Computed values

[HSE06-D3(BJ) on r2SCAN+rVV10 geometries] one He atom on free-standing monolayer 1H-WS2 with a vacancy of one W and three of its S neighbours (cut from the upper face), in its physisorption well on the way out below (remark: the defect has reconstructed, with an atom moved to another site): calculated band gap at Γ for a periodic sheet of 77 atoms = 1.38 eV
[r²SCAN] amorphous In-Ga oxide (In:Ga = 2:1), In atom (bonded to 5 O; 3.70 Å from the defect) at interstitial H (charge -1; as a hydroxyl; nearest metals Ga at 2.5 Å, In at 2.6 Å, In at 2.7 Å, Ga at 2.8 Å and In at 3.5 Å) (remark: not checked against measurements; a learned potential made the glass; it may ionize in a larger cell; metals trap two of the electrons, and in HSE06 such forms are almost never as stable as charge +1; without the cell's charged background, about 0.2 eV higher per unit of positive charge; with the core hole its sign may differ): ΔEB(In 1s, initial state) with respect to the pristine-film In average = -0.25 eV, initial-state In 1s core-level shift (CLS) from the same atom's binding energy in the pristine structure = 0.18 eV
[LAK on r2SCAN geometries] amorphous In-Ga-Zn oxide (In:Ga:Zn = 2:1:2), Zn atom (bonded to 4 O; 3.71 Å from the defect) at an O vacancy holding one H (charge -1; as H on metal; the missing O was bonded to 1 In, 1 Ga and 1 Zn; nearest metals Ga at 1.5 Å, Zn at 1.9 Å, In at 2.0 Å, Zn at 3.4 Å and Zn at 3.7 Å) (remark: such values missed their lab check; a learned potential made the glass; it may ionize in a larger cell; metals trap two of the electrons, and in HSE06 such forms are almost never as stable as charge +1): ⁶⁷Zn quadrupole coupling constant (C_Q) = 22.7 MHz
[DD-PBE0 on HSE06 geometries] α-quartz SiO2 [P3221], S on O's site next to a vacancy of O, charge -1, spin 1/2, about C1 symmetry, nucleus: Si with 3 O at 1.66 to 1.68 Å and 1 Si at 2.37 Å, 2.37 Å from the atom with the most spin (remark: a lower, rearranged state exists; the isotropic part lacks core polarization): ²⁹Si isotropic hyperfine coupling constant = -512 MHz, ²⁹Si anisotropic hyperfine parameter b (with A∥ = a + 2b) = -27.7 MHz
[optB88-vdW//rev-vdW-DF2] the reaction CNH* → NH* + C* on Pt(111) (remark: the same calculation in rev-vdW-DF2 missed its lab check; the saddle has no imaginary mode on a rigid slab; a much lower path may exist): intrinsic activation energy of the surface step, from the adsorbed reactant = 2.09 eV
[harmonic transition-state theory on RPBE//rev-vdW-DF2] the reaction cyclo[CH2CH2CHCHCH2CHCHCH]* + O* → cyclo[CH2CHCHCH2CHCHCHCH]* + OH* on Rh(100): log10 of the forward rate constant in s⁻¹ at 200 °C, per site at unit coverages = 4.5, log10 of the forward rate constant in s⁻¹ at 300 °C, per site at unit coverages = 5.9, log10 of the forward rate constant in s⁻¹ at 400 °C, per site at unit coverages = 6.8, common logarithm of the rate constant of the back reaction in s⁻¹ per site, at 300 °C and unit coverages = 1.2
[r2SCAN+rVV10] a-TiO₂, reaction Ti-O + H2S → Ti-SH + H-O of one molecule with one Ti-O bond, one site selected for a low-lying transition state and product, d(Ti–O) = 2.08 Å, ∠Ti–O–Ti = 143°, attacked Ti with 5 O neighbors, leaving O with 2 Ti (remark: this method missed its lab check on reaction energies; a learned potential made the glass; other bonds change too; the search is unsure in glasses with a metal; the attacked bond doesn't fully break; includes a lasting rearrangement of the glass): reaction energy relative to the gas-phase molecule and the pristine glass (negative = exothermic) = -0.11 eV
[PBEsol on HSE06 geometries] baddeleyite (zirconia), Ge–Ge defect pair (Ge_{Zr}–Ge_{Zr}), charge +1, spin 1/2, about Ci symmetry, nucleus: Zr with 7 O at 2.05 to 2.30 Å, 4.52 Å from the atom with the most spin, mean of 2 alike (remark: the isotropic part is numerically unsure by about 3 MHz; the isotropic part lacks core polarization): ⁹¹Zr isotropic hyperfine coupling constant = -0.89 MHz
[HSE06] monolayer 1T-SnS₂ (free-standing) containing CO_S (remark: a charge is only barely stable): q_max (stable charge states) = 2 e, smallest stable q (signed) = 0.00 e
[rev-vdW-DF2] CH3 adsorbed on Si-terminated C54-TiSi2(111) precovered with 3.9 (Cp) per nm², 1.82 nm² cell (remark: the layer has a lower arrangement that the search missed): net Bader charge of the adsorbate = -0.62 e, ΔWF on adsorption = -0.15 eV, harmonic ν_max of the adsorbate = 3018 cm⁻¹
[r2SCAN-D4/SMD//B3LYP-D4] H₃PO₄ attack in water on the Si-O bond of SiF-O at a corner of the otherwise H-terminated prism Si₆O₉, on its inter-triangle edge (cluster model of SiO₂), 3 added explicit waters, c(etchant) = 1 mol/L, along the associative path (remark: this method missed its lab check; the vibrations don't confirm a saddle): largest free energy barrier at 25 °C measured from the reactants or any preceding minimum = 60.2 kJ mol⁻¹, log10 of the Eyring rate constant per bond (s⁻¹) at 25 °C and 1 M etchant = 2.3
[CCSD(T)//ωB97X-D3(BJ)] gas-phase proton-transfer reaction RuO(NH₂)₂F₂ + NH₃ → RuO(NH₂)₃F + HF (remark: the same calculation in ωB97M-V missed its lab check on transition metals' reaction enthalpies): 298 K reaction enthalpy = -9.0 kJ mol⁻¹
[r2SCAN+rVV10] β-Mo₂N (001), clean surface, etch step *NH + HF(g) → F (on 1 Mo) + *NH-H (HF splitting its H-F bond; once the site has reacted with 1 HF), cell area 1.44 nm² (remark: not checked against measurements; a higher saddle may lie on the way; r2SCAN+rVV10's magnetism here may be an artefact; the saddle covers only a later part of the step; the surface is metastable, as it has a lower form): Ea from the adsorbed state = 0.73 eV, ΔETS (relative to the separated reactants) = -0.24 eV
[transition-state theory on r2SCAN+rVV10] dimerized Si₀.₅Ge₀.₅(100)-(2×1) with all dimer atoms singly capped by hydrogen, etch step (*Ge)2(*SiH)Ge• + CH3F(g) → (*Ge)2(*SiH)GeF + CH3(g) (the dangling bond taking F from CH3F), in-plane cell area of 1.22 nm² (remark: this method missed its lab check on barriers; one random arrangement of the alloy; semilocal DFT tends to lower or remove radicals' barriers): log10(r/s⁻¹) for barrier crossing per vacant site from the gas at 1 Torr and 25 °C = -9.3, log10(r/s⁻¹) for barrier crossing per vacant site from the gas at 1 Torr and 250 °C = -3.5, log10(r/s⁻¹) for barrier crossing per vacant site from the gas at 1 Torr and 600 °C = -0.1, log10(k/s⁻¹) for barrier crossing from the adsorbed state at 25 °C = -3.5, log10(k/s⁻¹) for barrier crossing from the adsorbed state at 250 °C = 3.6
[r2SCAN+rVV10] ordered InAs₀.₂₅P₀.₇₅ [P4̄3m, No. 215], Li interstitial (Liᵢ), ordered alloy: Q_Bader(Li), q = +1 = 0.87 e
[r²SCAN] amorphous In-Ga mixed oxide with a molar In-to-Ga ratio of 1:2, In atom (neighbours O at 2.06, 2.09, 2.09, 2.18, 2.40 and 2.53 Å; nearest metal Ga at 2.95 Å; 2.69 Å from the defect) at interstitial H (charge +1; as a hydroxyl; nearest metals Ga at 2.5 Å, In at 2.6 Å, Ga at 2.6 Å, In at 2.7 Å and In at 2.9 Å) (remark: such values missed their lab check, which had only other elements; a learned potential made the glass): C_Q(¹¹⁵In) = 425 MHz, η (EFG) = 0.27